r²SCAN gives Sr2LaSbO6 in P21/c a size of the La NMR quadrupolar coupling CQ of 20.2 MHz, a position of the highest-frequency peak in the lanthanum NQR spectrum of 4.16 MHz, an EFG Vzz (Sb) of 1.28 ×10²¹ V/m², a Sb-site field-gradient asymmetry parameter of 0.91, a size of the Sb NMR quadrupolar coupling CQ of 16.8 MHz and a position of the highest-frequency peak in the antimony NQR spectrum of 4.50 MHz.
r²SCAN predicts that BaAl2Si2 in Cmcm has a size of the Al NMR quadrupolar coupling CQ of 3.42 MHz, a position of the highest-frequency peak in the aluminum NQR spectrum of 1.01 MHz, an EFG Vzz (Si) of 1.73 ×10²¹ V/m² and a Si-site field-gradient asymmetry parameter of 0.34.
r²SCAN predicts that MgAuIn2 in Cmcm has a size of the In NMR quadrupolar coupling CQ of 44.3 MHz and a position of the highest-frequency peak in the indium NQR spectrum of 7.38 MHz.
r²SCAN predicts that La2CoCuN in P4/mmm has a size of the Co NMR quadrupolar coupling CQ of 76.8 MHz, a position of the highest-frequency peak in the cobalt NQR spectrum of 16.4 MHz, an EFG Vzz (Cu) of -0.67 ×10²¹ V/m², a Cu-site field-gradient asymmetry parameter of 0.95, a size of the Cu NMR quadrupolar coupling CQ of 3.54 MHz and a position of the highest-frequency peak in the copper NQR spectrum of 2.02 MHz.
r²SCAN gives ScCoRuSi2 in I-4m2 a size of the Co NMR quadrupolar coupling CQ of 8.94 MHz, a position of the highest-frequency peak in the cobalt NQR spectrum of 1.92 MHz, an EFG Vzz (Ru) of 2.90 ×10²¹ V/m², a Ru-site field-gradient asymmetry parameter of 0.00, a size of the Ru NMR quadrupolar coupling CQ of 32.2 MHz and a position of the highest-frequency peak in the ruthenium NQR spectrum of 9.66 MHz.
r²SCAN predicts that K2Li2ZrS4 in C2/m has a size of the Li NMR quadrupolar coupling CQ of 0.034 MHz, a position of the highest-frequency peak in the lithium NQR spectrum of 0.019 MHz, an EFG Vzz (Zr) of -4.47 ×10²¹ V/m², a Zr-site field-gradient asymmetry parameter of 0.60, a size of the Zr NMR quadrupolar coupling CQ of 19.0 MHz and a position of the highest-frequency peak in the zirconium NQR spectrum of 5.37 MHz.
r²SCAN gives MgInSn in I4mm a size of the In NMR quadrupolar coupling CQ of 11.7 MHz, a position of the highest-frequency peak in the indium NQR spectrum of 1.95 MHz, an EFG Vzz (Sn) of -4.98 ×10²¹ V/m² and a Sn-site field-gradient asymmetry parameter of 0.00.
r²SCAN+U predicts that CaV2O5 in Pmmn has a size of the V NMR quadrupolar coupling CQ of 11.2 MHz and a position of the highest-frequency peak in the vanadium NQR spectrum of 2.37 MHz.
r²SCAN+rVV10 predicts that KZnNpSe3 in Cmcm has a size of the Zn NMR quadrupolar coupling CQ of 12.1 MHz and a position of the highest-frequency peak in the zinc NQR spectrum of 3.56 MHz.
r²SCAN predicts that GaPO2S2 in C2 has a size of the S NMR quadrupolar coupling CQ of 27.9 MHz and a position of the highest-frequency peak in the sulfur NQR spectrum of 16.0 MHz.
r²SCAN predicts that Ga2TiO5 in C2/c has a size of the Ti NMR quadrupolar coupling CQ of 22.0 MHz and a position of the highest-frequency peak in the titanium NQR spectrum of 4.35 MHz.
r²SCAN predicts that ScPtAl2 in Cmcm has a size of the Al NMR quadrupolar coupling CQ of 5.32 MHz and a position of the highest-frequency peak in the aluminum NQR spectrum of 1.59 MHz.